derived from AMSET without the carriers' screening of phonons (r2SCAN's bands fitted to HSE06's, with spin-orbit coupling), and from the phonons' Boltzmann equation (r2SCAN+rVV10) gives In4Se3 (Pnnm) a peak figure of merit with holes at 600 K for the lattice scaled from 300 K of 0.43. Boltzmann equation in the hybrid HSE06+D3 predicts that GeSe2 (#166) (temperature: 300) has a mean width of the phonons, as a share of their frequency, at 300 K by the Boltzmann equation in HSE06 of 2.69 % and a share of the lattice thermal conductivity that is tunnelling between modes at 300 K by the Boltzmann equation in HSE06 of 3.58 %.